DFT results

Q: What does r2SCAN give for ordered K$_{0.75}$Na$_{0.25}$C$_6$ (Pmm2, No. 25)?
A: The modulus of rigidity (G) is 80 GPa and the Young's modulus is 194 GPa.

Task: estimate the r2SCAN result for Ba$_2$(O$_2$)$_2$·H$_2$O (Fmm2, No. 42).
Answer: modulus of rigidity (G) 12 GPa and Young's modulus 34 GPa

Task: estimate the r2SCAN result for Mo4CrGe3 (I4/mcm).
Answer: modulus of rigidity (G) 104 GPa and Young's modulus 267 GPa

Task: estimate the r2SCAN result for Nd6 O7 Se2 (P$\bar{3}$m1, No. 164).
Answer: modulus of rigidity (G) 53 GPa and Young's modulus 138 GPa

Q: What does r²SCAN+rVV10 give for Ga2 Ge1 Te1 (I$\bar{4}$2d, No. 122)?
A: The modulus of rigidity (G) is 34 GPa and the Young's modulus is 84 GPa.

Q: What does PBEsol give for B1 Ir3 Sc1 (Pm$\bar{3}$m, No. 221)?
A: The modulus of rigidity (G) is 135 GPa and the Young's modulus is 344 GPa.

Q: What does r2SCAN give for Be3 Si1 W2 (R$\bar{3}$m, No. 166)?
A: The modulus of rigidity (G) is 166 GPa and the Young's modulus is 404 GPa.

Task: estimate the r2SCAN result for Au2 Hf1 Mg1 O4 (Pbcm, No. 57).
Answer: modulus of rigidity (G) 43 GPa and Young's modulus 116 GPa

Q: What does r²SCAN+rVV10 give for strontium thioindate (I422, No. 97)?
A: The modulus of rigidity (G) is 21 GPa and the Young's modulus is 54 GPa.

Q: What does r2SCAN give for Al7 Ta6 (R$\bar{3}$m, No. 166)?
A: The modulus of rigidity (G) is 103 GPa and the Young's modulus is 257 GPa.

Q: What does r²SCAN+rVV10 give for K1 Nb1 Te2 (P31m, No. 157)?
A: The modulus of rigidity (G) is 26 GPa and the Young's modulus is 65 GPa.

Task: estimate the r2SCAN result for CaAl2Si2-type BaMg$_2$As$_2$.
Answer: modulus of rigidity (G) 37 GPa and Young's modulus 88 GPa

Task: estimate the r2SCAN result for LiMg2Al2PTe4 (P21/c).
Answer: modulus of rigidity (G) 16 GPa and Young's modulus 41 GPa

Q: What does r²SCAN+rVV10 give for La2 Ru3 Ta1 (R$\bar{3}$m, No. 166)?
A: The modulus of rigidity (G) is 24 GPa and the Young's modulus is 67 GPa.

Q: What does r2SCAN give for Al4 C4 Hf1 (P$\bar{6}$m2, No. 187)?
A: The modulus of rigidity (G) is 114 GPa and the Young's modulus is 282 GPa.

Task: estimate the PBEsol result for C9 Ge4 Mo3 Ti8 (R$\bar{3}$m, No. 166).
Answer: modulus of rigidity (G) 136 GPa and Young's modulus 336 GPa

Task: estimate the r²SCAN+rVV10 result for F4 In1 O2 V1 (P$\bar{1}$, No. 2).
Answer: modulus of rigidity (G) 38 GPa and Young's modulus 84 GPa

Task: estimate the r2SCAN result for ordered Sr$_{0.5}$Ca$_{0.5}$O$_2$ (C2, No. 5).
Answer: modulus of rigidity (G) 45 GPa and Young's modulus 116 GPa

Q: What does r2SCAN give for CeTe2O6 (Pbcn)?
A: The modulus of rigidity (G) is 19 GPa and the Young's modulus is 50 GPa.

Q: What does r²SCAN+rVV10 give for Au2 Sr3 Zn3 (Cmcm, No. 63)?
A: The modulus of rigidity (G) is 16 GPa and the Young's modulus is 41 GPa.

Task: estimate the r2SCAN result for Cr4 La11 N20 Th1 (C2, No. 5).
Answer: modulus of rigidity (G) 74 GPa and Young's modulus 187 GPa

Task: estimate the r2SCAN result for calcium fluosilicate (P$\bar{3}$1c, No. 163).
Answer: modulus of rigidity (G) 20 GPa and Young's modulus 46 GPa

Q: What does r2SCAN give for Nd3YSe6 (R3)?
A: The modulus of rigidity (G) is 19 GPa and the Young's modulus is 52 GPa.

Q: What does r2SCAN give for C3 O8 Sc10 (R$\bar{3}$m, No. 166)?
A: The modulus of rigidity (G) is 100 GPa and the Young's modulus is 249 GPa.